Relaxed structures from a DFT study of the etch step *Al + *NH2 + HF(g) → *Al-F + NH3(g) (HF turning NH2 into NH3; once the site has reacted with 1 HF) on AlN(10-10), with one F on each top Al and one H on each top N

They can include metastable forms, forms that only their symmetry keeps from distorting, and reference structures, such as a clean host or a free molecule. Many lattices were held, and may come from another functional. Learned potentials proposed many of the starting structures, and made any amorphous part.

A slab (48 Al, 14 F, 11 H and 47 N atoms), relaxed in r2SCAN+rVV10 with the first 60 atoms held:
120
Lattice="10.556 0 0 -4.6852 8.7729 0 0 0 27.5" pbc="T T F"
F 1.662 0.183 6
F 4.399 1.645 6
F 7.137 3.107 6
F -0.681 4.57 6
F 2.057 6.031 6
F 4.794 7.494 6
H 8.136 1.237 6.637
H 0.318 2.699 6.636
H 3.056 4.161 6.636
H 5.794 5.623 6.637
H -2.025 7.085 6.637
H 0.713 8.548 6.637
Al 1.38 0.71 7.552
N 8.307 0.917 7.597
Al 4.118 2.172 7.552
N 0.489 2.379 7.597
Al 6.856 3.635 7.552
N 3.227 3.841 7.597
Al -0.963 5.097 7.552
N 5.964 5.304 7.597
Al 1.775 6.559 7.552
N -1.854 6.766 7.597
Al 4.513 8.021 7.552
N 0.884 8.228 7.597
Al 6.636 0.751 8.45
N 3.015 0.944 8.467
Al -1.182 2.213 8.45
N 5.753 2.406 8.467
Al 1.556 3.675 8.45
N -2.065 3.868 8.467
Al 4.294 5.137 8.45
N 0.672 5.33 8.467
Al -3.524 6.599 8.45
N 3.41 6.792 8.467
Al -0.787 8.061 8.45
N -4.408 8.254 8.467
N 6.924 0.213 10.236
N -0.894 1.675 10.236
N 1.843 3.137 10.236
N 4.581 4.599 10.236
N -3.237 6.062 10.236
N -0.499 7.524 10.236
Al 0 0 10.25
Al 2.738 1.462 10.25
Al 5.476 2.924 10.25
Al -2.342 4.386 10.25
Al 0.395 5.848 10.25
Al 3.133 7.311 10.25
Al 5.278 0.001 11.14
Al 8.015 1.463 11.14
Al 0.197 2.925 11.14
Al 2.935 4.387 11.14
Al 5.673 5.849 11.14
Al -2.145 7.311 11.14
N 1.646 0.213 11.15
N 4.383 1.675 11.15
N 7.121 3.137 11.151
N -0.697 4.6 11.15
N 2.041 6.062 11.15
N 4.779 7.524 11.15
Al 1.372 0.729 12.934
N 8.288 0.933 12.926
Al 4.121 2.208 12.918
N 0.48 2.406 12.929
Al 6.839 3.659 12.936
N 3.217 3.879 12.925
Al -0.979 5.124 12.937
N 5.956 5.336 12.937
Al 1.759 6.593 12.94
N -1.871 6.795 12.936
Al 4.498 8.031 12.937
N 0.852 8.256 12.943
Al 6.638 0.731 13.833
N 3.036 0.954 13.8
Al 9.383 2.185 13.813
N 5.75 2.413 13.847
Al 1.559 3.689 13.807
N 8.491 3.852 13.814
Al 4.31 5.126 13.839
N 0.661 5.356 13.84
N 3.404 6.795 13.848
N 6.151 8.237 13.838
Al -3.493 6.564 13.868
Al -0.795 8.03 13.871
Al 2.804 1.606 15.508
N 6.899 0.205 15.612
N 9.654 1.647 15.592
Al 5.471 2.964 15.637
N 1.864 3.176 15.577
Al 8.211 4.353 15.599
N 4.59 4.621 15.622
Al 0.359 5.869 15.641
N -3.198 6.018 15.65
Al 3.104 7.328 15.636
Al 5.796 8.771 15.587
N -0.584 7.528 15.693
F 1.59 0.467 16.064
N -0.665 4.495 16.401
Al 8.019 1.421 16.531
N 4.376 1.658 16.474
Al 0.233 2.868 16.489
N 7.14 3.082 16.476
Al 2.949 4.399 16.53
N 2.03 6.048 16.492
N 4.785 7.491 16.474
Al 0.578 8.754 16.547
Al 5.718 5.844 16.575
Al -2.072 7.003 16.848
H 4.178 1.992 17.428
H 6.976 3.43 17.43
H -0.801 4.795 17.378
H 4.668 7.84 17.435
H 1.854 6.367 17.455
F -3.314 7.709 17.758
F 0.547 2.336 18.02
F 8.33 0.881 18.068
F 3.227 3.837 18.067
F 5.959 5.165 18.076
F -1.222 6.306 18.126
F 0.906 8.312 18.111
